When SiC (silicon carbide) (I2₁2₁2₁) (under 20 GPa pressure) is calculated with HSEsol (remark: doubtful: the k-points may have missed a band edge, or a crossing of bands), the calculated energy band gap is 0.22 eV. In the lab, SiC (α, P63mc) at ambient pressure shows a band gap of 3.0 eV (300 K).
We ran HSE06 on Sc₂O₂S (scandium oxysulfide) (P3̄m1) (+1.5% isotropic strain within the (0001) plane) and found that its calculated lowest direct band-gap energy E_dir is 3.946 eV.
We ran BEEF-vdW on Cs₂Rb₂BeP₂ (cesium rubidium beryllium phosphide) (R3̄m) and found that its direction-averaged hole mass m_h (harmonic mean) is 1.655 m_e, its Hill shear modulus is 5.69 GPa, its VRH Young's modulus is 15.01 GPa, its stiffness matrix element C11 is 23.38 GPa, its stiffness matrix element C12 is 10.13 GPa and its stiffness matrix element C13 is 7.17 GPa.
We ran r2SCAN+SOC on intermetallic AgAl₆ (C2/m) and found that its mean atomic volume is 16.2 A^3/atom.